DFT results

With PBEsol, we obtain for V5MoRu4 in P4/mmm, No. 123 a V/N of 13.3 Å^3/atom.

Calculations on C2H5NO2 in P2_1, No. 4 (4 GPa) with PET-MAD-S 1.6+D3(BJ) (machine-learned potential) yield an enthalpy with the P31 phase taken as zero of -1.00 meV per atom.

Calculations on Bi2FeScO6 in P4/mmm (on the lattice of Bi2FeAlO6) with PBEsol+SOC yield a density of states N(E) averaged over approximately EF ± 0.2 eV of 0.430 states/eV per atom, a largest local spin magnetic moment μ_spin of 1.289 Bohr magnetons and a magnitude of the largest atomic orbital magnetic moment of 0.096 Bohr magnetons.

Calculations on CV2 in P-3m1, No. 164 (uniaxially strained by +2.4% along [0001], zero transverse strain) with HISS yield a density of states N(E) averaged over approximately EF ± 0.2 eV of 0.328 states/eV per atom, an average vF of 2.877 10⁵ m/s, an E_strained − E_unstrained of 10.49 meV per atom and a uniaxial stress (tension positive) of 12.74 GPa.

With MS-B86bl, we obtain for Fe2Ni12GaSn in I4/mmm a density of states N(E) averaged over approximately EF ± 0.4 eV of 0.584 states/eV per atom, a spin polarization near the Fermi level of -43.94 % and a largest local spin magnetic moment μ_spin of 3.078 Bohr magnetons.

With r²SCAN, we obtain for CSi4 in I4_1/amd, No. 141 an E_form of 0.24 eV per atom.

Calculations on CrMn3Ni2 in Amm2, No. 38 ((001) biaxial strain, ε∥ = +2.4%, ε⊥ = 0) with r²SCAN yield a calculated E_gap of 0.00 eV.

With r²SCAN, we obtain for ScTiRuIn in P4mm a density of 7.092 g/cm^3, an average nearest-neighbor distance of 2.755 Å, a length of lattice vector a of 3.158 Å, a unit-cell parameter c of 7.246 Å and a Ti-site bond length averaged over the 13 nearest neighbours of 2.927 Å.

With PBEsol, we obtain for TaNi3Si5 in Imm2 a calculated E_gap of 0.00 eV.

With rev-vdW-DF2, we obtain for CS2 in Pa-3, No. 205 (+1.6% (001) biaxial strain) a V/N of 26.4 Å^3/atom.

Calculations on Ca2Y4Au4ZnAgIn6 in Imm2, No. 44 with r²SCAN yield a length of lattice vector a of 7.699 Å, a b of 13.62 Å, a unit-cell parameter c of 7.852 Å, a density of 8.413 g/cm^3 and an average nearest-neighbor distance of 2.925 Å.

With LDA, we obtain for cubic Laves phase LaAl2 in Fd-3m an E_form of -0.51 eV per atom. As measured, LaAl2 (Fd-3m) has a formation enthalpy of -151 kJ/mol (cubic, 298 K).